According to DFT-r2SCAN, TaAg2Cu3 (space group #99) (P = 8 GPa) has a (V − V0)/V0 of -4.759 %.

At the AM05 level, NiZnGa (space group P42/mmc) shows a ΔEf of -0.25 eV atom⁻¹.

According to DFT-r2SCAN, EuCoGe3 (space group #107) has a magnetization M of 1.33 μ_B/atom.

According to DFT (LDA), Nb5VN3 (space group Cm) has a mean density of states in a window of roughly ±0.4 eV centred on EF of 0.500 states/eV per atom.

At the DFT-PBEsol level, Rh3Sn (space group #139) shows an in-plane ρλ product of 7.268 10⁻¹⁶ Ω m², a c-axis resistivity–mean free path product of 13.95 10⁻¹⁶ Ω m² and a ΔE relative to P63/mmc of 4.93 meV per atom.

At the mBEEF level, CaAl2C2 (space group #164) shows an orientationally averaged effective hole mass (harmonic average) of 0.485 m_0.

At the DFT-PBEsol level, Zr2Ru (space group #164) (remark: without LO-TO splitting) shows a highest Γ-point phonon frequency of 214 1/cm.

According to DFT (LDA), In3GaSe3S (space group #8) has a CBM effective mass of 0.08 m_0.

At the DFT-HSE06 level, PbGeO4 (space group Pnc2) shows a calculated direct band gap of 1.648 eV.

According to SCAN+rVV10, ScB3N4 (space group #6) has a V/N of 8.1 Å³ per atom.

According to DFT-PBEsol, MgCd2S2Te (space group #156) (under biaxial strain of +3% in the (0001) plane) has a V/N of 28.0 Å³ per atom.

At the DFT-HSE06 level, Sc2Pd2Zn (space group #12) shows a mean density of states in a window of roughly ±0.4 eV centred on EF of 0.504 states/eV per atom.

According to DFT-HSE06, Hf3NbPd8 (space group #12) (fixed NbV3Pd8 cell) has a mean density of states in a window of roughly ±0.4 eV centred on EF of 0.418 states/eV per atom.

At the optB88-vdW level, CsPdBr3 (space group #12) shows an orientationally averaged effective hole mass (harmonic average) of 2.027 m_0.

At the DFT-PBEsol level, DyCoSi3 (space group #107) (fixed DyIrSi3 cell) shows a magnetization M of 0.91 μ_B/atom.

According to DFT-r2SCAN, LiHg2GaTe4 (space group I-42m) has a V/N of 32.7 Å³ per atom.

At the DFT (LDA) level, Rb2AlH5 (space group #123) (fixed Cs2AlH5 cell) (remark: without LO-TO splitting) shows a highest Γ-point phonon frequency of 1435 1/cm.

At the SevenNet-0 (machine-learned potential) level, LaScO2 (space group R-3m) (at 12 GPa) shows a V/N of 17.8 Å³ per atom.

According to DFT-PBEsol, Mg2Cd2SeTe3 (space group Fmm2) has an orientationally averaged effective hole mass (harmonic average) of 0.305 m_0, a G_Hill of 13.20 GPa, a VRH Young's modulus of 35.75 GPa, a Poisson's ratio (Voigt–Reuss–Hill average) of 0.354 and a longitudinal sound speed in the polycrystalline material of 3.500 km/s.

At the r2SCAN+D3(BJ) level, As2Se3 (space group C2/m) (-1.5% uniaxial strain along [100]) shows an E_strained − E_unstrained of 0.757 meV per atom and a σ_uniaxial (tensile > 0) of -0.616 GPa.

At the DFT-PBEsol level, LiNi2P2 (space group #139) (remark: without LO-TO splitting) shows a highest Γ-point phonon frequency of 498 1/cm.

According to DFT (LDA), TiPt2Ge3 (space group #6) (remark: doubtful: it includes the strain energy of another functional's geometry) has a ΔEf of -0.42 eV atom⁻¹.

At the DFT-r2SCAN level, trigonal Li2ZrF6 shows a calculated VBM–CBM gap of 7.50 eV.

At the DFT-r2SCAN level, Ca2Zn2O2SeTe (space group #156) shows an orientationally averaged effective hole mass (harmonic average) of 0.324 m_0.